Simulation summary

At the PBE level, HfO$_8$Sn$_2$Ti (P3m1, #156) (remark: doubtful) shows an orientationally averaged effective hole mass (harmonic average) of 3.958 m_e.
At the PBE level, the (110) surface of SnGe (F-43m) (8.8 Å film, hydrogen-capped) shows an ionization potential (IP) of 4.5 eV.
According to PBE, the (001) surface of CeFeNiSi (Cmcm, #63) (d$_{slab}$ = 8.0 Å) (remark: doubtful) has a work function of 3.8 eV.
According to PBE, ScSi$_4$Zr$_3$ (Imm2, #44) has a DOS within ~0.4 eV of E$_F$ of 0.398 states/eV per atom.
According to PBE, the (010) surface of GaInN$_2$ (Cm, #8) (d$_{slab}$ = 5.1 Å) has a CBM depth below vacuum of 4.7 eV.
According to PET-OMAD-S (machine-learned potential), Pb$_6$S$_3$SeTe$_2$ (C2/m, #12) has a Voigt–Reuss–Hill shear modulus of 22.13 GPa, a Young's modulus (Voigt–Reuss–Hill average) of 57.42 GPa, a highest Γ-point phonon frequency of the simulation cell of 172.6 1/cm, a formation energy referenced to the R-3m phases of Pb$_2$TeS and Pb$_2$SeS of 5.668 meV per atom, a Poisson's ratio (Hill) of 0.297 and a polycrystalline longitudinal sound velocity of 3.080 km/s.
According to PBE, KNa$_3$Se$_2$ (P-4m2, #115) has a bulk modulus of 21 GPa.
At the PBE level, dinickel germanide (Pnma, #62) shows a lattice parameter a of 5.148 Å, a lattice constant b of 3.833 Å, a cell parameter along the c axis of 7.283 Å, a crystal density of 8.782 g/cm3, a mean nearest-neighbor separation of 2.391 Å and a closest atom–atom distance of 2.375 Å.
According to PBEsol, the (110) surface of TiCrN2 (P4/mmm) (6.2 Å film) has a total magnetic moment per atom of 0.7 μ_B/atom.
At the PET-OMat-S (machine-learned potential) level, WSiC2 (P63mc) shows a Voigt–Reuss–Hill shear modulus of 88.10 GPa, a Young's modulus (Voigt–Reuss–Hill average) of 232.6 GPa, a stiffness matrix element C11 of 348.3 GPa, a stiffness matrix element C12 of 198.8 GPa, a stiffness matrix element C13 of 92.00 GPa and a stiffness matrix element C33 of 480.7 GPa.
At the LDA level, the (110) surface of FeCoPtNi (P4mm) (7.3 Å film) (remark: doubtful) shows a surface energy of 2.7 J m⁻².
According to PBEsol, the (100) surface of PdPtSi (I-4m2, #119) (d$_{slab}$ = 6.0 Å) has a mean nearest-neighbor separation of 2.402 Å, a vertical distance between the film's topmost and bottommost nuclei of 3.990 Å and a closest atom–atom distance of 2.392 Å.